{"compound": "α-Al₂O₃", "space_group": "R3̄c", "system": "iron at the aluminum position (FeAl), charge state +2, 3 unpaired electrons", "method": "HSE06 hybrid DFT", "distance from Fe to O (the 3 nearest O) [Å]": 1.81, "stretching force constant between Fe and O (the 3 nearest O) [eV/Å²]": 10.6, "distance from Fe to O (the 4th to 6th nearest O) [Å]": 1.91, "stretching force constant between Fe and O (the 4th to 6th nearest O) [eV/Å²]": 5.8}
{"compound": "ZnInGaO₄", "space_group": "R3m", "system": "iron at the gallium position (FeGa), ordered host lattice, charge-neutral defect, N↑ − N↓ = 5", "method": "GGA-PBEsol", "distance from Fe to O (the 3 nearest O) [Å]": 1.93, "stretching force constant between Fe and O (the 3 nearest O) [eV/Å²]": 7.2, "distance from Fe to O (the 4th nearest O) [Å]": 1.99, "stretching force constant between Fe and O (the 4th nearest O) [eV/Å²]": 3.9, "distance from Fe to O (the 5th nearest O) [Å]": 2.02, "stretching force constant between Fe and O (the 5th nearest O) [eV/Å²]": 3.5}
{"compound": "β-Ga2O3", "space_group": "C2/m", "system": "Fe on Ga's site, octahedral Ga site, charge +2, 3 unpaired electrons", "method": "r2SCAN meta-GGA", "distance from Fe to O (the 2 nearest O) [Å]": 1.82, "stretching force constant between Fe and O (the 2 nearest O) [eV/Å²]": 9.4, "distance from Fe to O (the 3rd nearest O) [Å]": 1.85, "stretching force constant between Fe and O (the 3rd nearest O) [eV/Å²]": 7.6, "distance from Fe to O (the 4th nearest O) [Å]": 1.92, "stretching force constant between Fe and O (the 4th nearest O) [eV/Å²]": 4.9}
{"compound": "bixbyite In2O3", "space_group": "Ia-3", "system": "Fe on In's site, S6-symmetric In site, neutral, 5 unpaired electrons", "method": "r2SCAN meta-GGA", "distance from Fe to O (the 6 nearest O) [Å]": 2.08, "stretching force constant between Fe and O (the 6 nearest O) [eV/Å²]": 1.2}
{"compound": "baddeleyite-type HfO₂", "system": "interstitial iron (Feᵢ), charge state +3, 3 unpaired electrons", "method": "GGA-PBEsol", "distance from Fe to O (the 2 nearest O) [Å]": 1.81, "stretching force constant between Fe and O (the 2 nearest O) [eV/Å²]": 13.6, "distance from Fe to O (the 3rd to 4th nearest O) [Å]": 1.86, "stretching force constant between Fe and O (the 3rd to 4th nearest O) [eV/Å²]": 11.2, "distance from Fe to Hf (the 2 nearest Hf) [Å]": 2.55, "stretching force constant between Fe and Hf (the 2 nearest Hf) [eV/Å²]": 8.4}
{"compound": "rutile SnO2", "space_group": "P42/mnm", "system": "interstitial Fe, charge +3, 5 unpaired electrons", "method": "r2SCAN meta-GGA", "distance from Fe to O (the 2 nearest O) [Å]": 1.89, "stretching force constant between Fe and O (the 2 nearest O) [eV/Å²]": 12.0, "distance from Fe to O (the 3rd to 6th nearest O) [Å]": 2.09, "stretching force constant between Fe and O (the 3rd to 6th nearest O) [eV/Å²]": 1.6}
{"compound": "MgO", "system": "interstitial iron (Feᵢ), charge state +2, 4 unpaired electrons", "method": "HSE06 hybrid DFT", "distance from Fe to O (the 2 nearest O) [Å]": 1.80, "stretching force constant between Fe and O (the 2 nearest O) [eV/Å²]": 20.1, "distance from Fe to O (the 3rd to 4th nearest O) [Å]": 2.03, "stretching force constant between Fe and O (the 3rd to 4th nearest O) [eV/Å²]": 7.0, "distance from Fe to Mg (the 2 nearest Mg) [Å]": 2.19, "stretching force constant between Fe and Mg (the 2 nearest Mg) [eV/Å²]": 11.6}